DFT results

Compound & Symmetry & Case & Theory & Calculated band gap [eV] \\
\hline
YBiO$_2$I$_2$ & #99 & - & HSEsol & 2.55 \\
Li2NbO3 & C2/m & (010) surface, 4.4 Å film & HSE06 & 3.61 \\